Calculated properties

rev-vdW-DF2 run on a 5-atom Au cluster on bare InP(110), unreacted with the surface (remark: the same calculation in r2SCAN+rVV10 missed its lab check; may include a change of the surface itself; rests on an intact structure that is metastable against reacting with the surface; the flat form isn't level) finished: energy of the heaped or upright form less the flat-lying form = 0.61 eV
RPBE run on supported Au_6 cluster on bare RuO2(110), no chemical reaction with the support (remark: the same calculation in r2SCAN+rVV10 missed its lab check; the slab's magnetism may be an artefact) finished: energy of the heaped or upright form less the flat-lying form = -0.78 eV
PBEsol run on Ag(111)-supported Nb4 cluster, no chemical reaction with the support (remark: the same calculation in r2SCAN+rVV10 missed its lab check) finished: energy of the heaped or upright form less the flat-lying form = 0.97 eV
rev-vdW-DF2 run on supported Zn_4 cluster on a single layer of MoTe2, no chemical reaction with the support (remark: the same calculation in r2SCAN+rVV10 missed its lab check) finished: energy of the heaped or upright form less the flat-lying form = 0.05 eV
HSE06+D3(BJ)//r2SCAN+rVV10 run on 4-atom Sn cluster on H-covered Si(100)-(2×1), each dimer atom bearing one H, no chemical reaction with the support (remark: the same calculation in r2SCAN+rVV10 missed its lab check; rests on an intact structure that is metastable against reacting with the surface) finished: energy of the heaped or upright form less the flat-lying form = -0.17 eV
PBEsol run on a 5-atom Pt cluster on bare RuAl(110), unreacted with the surface (remark: the same calculation in r2SCAN+rVV10 missed its lab check; a larger cell may hold a lower, longer shape) finished: energy of the heaped or upright form less the flat-lying form = 1.21 eV
PBEsol run on supported Mg_5 cluster on bare TaC(100), no chemical reaction with the support (remark: the same calculation in r2SCAN+rVV10 missed its lab check; a larger cell may hold a lower, longer shape) finished: energy of the heaped or upright form less the flat-lying form = 0.61 eV
rev-vdW-DF2 run on Au_2 on a bare (110)-oriented rutile TiO2 substrate, no chemical reaction with the support (remark: the same calculation in r2SCAN+rVV10 missed its lab check; depends on the slab's thickness) finished: energy of the heaped or upright form less the flat-lying form = 0.61 eV
rev-vdW-DF2 run on a 2-atom Co cluster on bare monoclinic WO3(001), unreacted with the surface (remark: the same calculation in r2SCAN+rVV10 missed its lab check; an atom lies within the surface) finished: energy of the heaped or upright form less the flat-lying form = -0.12 eV
r2SCAN+rVV10 run on 2-atom Fe cluster supported on α-cristobalite SiO2(101) with a single-silanol density of 4.9 nm⁻², no chemical reaction with the support (remark: this method missed its lab check; may include a change of the surface itself; rests on an intact structure that is metastable against reacting with the surface) finished: energy of the heaped or upright form less the flat-lying form = -0.23 eV
RPBE run on Al_3 cluster on TiN(111) with F at 100% of the next-layer N sites, no chemical reaction with the support (remark: the same calculation in r2SCAN+rVV10 missed its lab check; a lower flat form between the capping groups may have been missed; rests on an intact structure that is metastable against reacting with the surface; the flat form may be barely stable, or a saddle; an idealized termination) finished: energy of the heaped or upright form less the flat-lying form = -0.13 eV
PBEsol run on Mg_6 adsorbed on C54-phase TiSi2(001), clean surface, no chemical reaction with the support (remark: the same calculation in r2SCAN+rVV10 missed its lab check; a larger cell may hold a lower, longer shape; rests on an intact structure that is metastable against reacting with the surface; the thin slab distorts; the surface is metastable, as it has a lower form) finished: energy of the heaped or upright form less the flat-lying form = 0.76 eV
rev-vdW-DF2 run on a 3-atom Ag cluster on hydroxylated monoclinic HfO2(-111), with 2.3 terminal OH and 2.3 bridging OH per nm², unreacted with the surface (remark: the same calculation in r2SCAN+rVV10 missed its lab check) finished: energy of the heaped or upright form less the flat-lying form = 0.20 eV
HSE06+D3(BJ)//r2SCAN+rVV10 run on supported Zn_2 cluster on bare GaN(10-10), no chemical reaction with the support (remark: the same calculation in r2SCAN+rVV10 missed its lab check) finished: energy of the heaped or upright form less the flat-lying form = 0.49 eV
rev-vdW-DF2 run on Au5 adsorbed on single-layer 1T-SnS2, no chemical reaction with the support (remark: the same calculation in r2SCAN+rVV10 missed its lab check; the flat form isn't level) finished: energy of the heaped or upright form less the flat-lying form = -0.46 eV
RPBE run on Zn_4 on clean distorted-cubic TaN(100), no chemical reaction with the support (remark: the same calculation in r2SCAN+rVV10 missed its lab check; a soft, vacancy-free slab, unlike the real crystal) finished: energy of the heaped or upright form less the flat-lying form = 0.49 eV